Calculated properties

GGA-PBEsol gives SnSiO4 (space group Cc) an electron band mass of 0.54 mₑ. GGA-PBEsol predicts that the (100) facet of Mg6AuZn (space group I4/mmm) (11.4 Å film) has an electronic DOS in a window of about ±0.2 eV centered on the Fermi energy of 0.425 states/eV per atom. r²SCAN+SOC predicts that a Si-on-Ga substitution (14-fold site) in Ru3PtGa4 (space group R-3m) (1 in 16) has an electronic DOS in a window of about ±0.4 eV centered on the Fermi energy of 0.303 states/eV per atom. r2SCAN meta-GGA predicts that a vanadium-on-Zn substitution in ilmenite-type zinc tin trioxide (space group R-3) (25% V) has a lattice parameter along the a axis of 5.311 angstrom, a lattice parameter c of 14.10 angstrom, a mean dopant-site bond length (CN = 6) of 2.138 angstrom and a ΔV_atom/V_atom of 0.750 %. HISS predicts that a Br-on-Se substitution in Pd3Se (space group Cmcm) (1 in 8) has an electronic DOS in a window of about ±0.4 eV centered on the Fermi energy of 0.256 states/eV per atom. r²SCAN+rVV10 predicts that the (11-20) surface of SrPtZn (space group P-6m2) (10.8 Å film) has an electronic DOS in a window of about ±0.2 eV centered on the Fermi energy of 0.386 states/eV per atom. revM11 predicts that a S-on-Cl substitution in Rb4AuI2Cl (space group P2/m) (1 in 4) (remark: doubtful) has a computed maximum gap around the Fermi energy of 6.617 eV. DFT-LDA gives the (001) facet of thallous carbonate (space group C2/m) (19.2 Å film) an electron affinity (EA) of 3.1 eV. r²SCAN+D3(BJ) predicts that a Bi-on-Ge substitution in Ag2In2GeSe6 (space group Cc) (1 in 4) (remark: doubtful: it includes the strain energy of another functional's geometry) has a substitution energy E_sub of 1.8 eV. r2SCAN meta-GGA gives a neutral Pd-on-Pt antisite in MgPtPdAu (space group Pmmm) (32-atom cell) an electronic DOS in a window of about ±0.4 eV centered on the Fermi energy of 0.534 states/eV per atom. r2SCAN meta-GGA gives Pt substituting for Co in Zr2CoNiSb2 (space group Fdd2) (1 in 4) an electronic DOS in a window of about ±0.4 eV centered on the Fermi energy of 0.503 states/eV per atom. GGA-PBEsol predicts that a neutral missing Y atom (20-fold site) in Y3Fe8Ni (space group R-3m) (36-atom cell) has an electronic DOS in a window of about ±0.4 eV centered on the Fermi energy of 1.125 states/eV per atom, a spin polarisation near the Fermi level of -26.14 %, a M_tot per cell of 48.13 μB and a largest on-site spin moment of 2.351 μB. MACE-MPA-0 (machine-learned potential) gives Y5AuCu4 (space group P4/mmm) (remark: without LO-TO splitting) a highest phonon wavenumber at q = 0 (without LO–TO splitting) of 138 cm⁻¹. HSE06 hybrid DFT gives a Te-on-As substitution (site 1 of 3) in Al5NAs3Sb (space group Cm) (1 in 18) (remark: doubtful: it includes the strain energy of another functional's geometry) a substitution energy E_sub of 0.5 eV. HSEsol predicts that the (11-20) facet of Mg2HgZnS4 (space group P3m1) (4.0 Å film) has an ionization energy of 6.9 eV. GGA-PBEsol predicts that neutral O at an interstitial site in CsRbHgF6 (space group P3m1) (27-atom cell) has an electronic DOS in a window of about ±0.4 eV centered on the Fermi energy of 0.508 states/eV per atom.